First-principles data

According to HSE06, interstitial O (O_i) in Sc2TeO6 (scandium tellurate) (P4_2/mnm) (remark: further charges may be stable) has a (2-/0) thermodynamic transition level above the valence band edge of 2.69 eV and a (2-/0) thermodynamic transition level below the conduction band edge of 1.65 eV. According to r2SCAN, In2Rh(110) surface (P4/mmm) (terminated by 2 In, with Rh beneath) has a work function of 3.89 eV.